DFT results

| crystal | space group | method | calculated band gap E$_{g}$ [eV] |
|---|---|---|---|
| GaYAlN3 | C2/m | HSE06@PBE | 2.9 |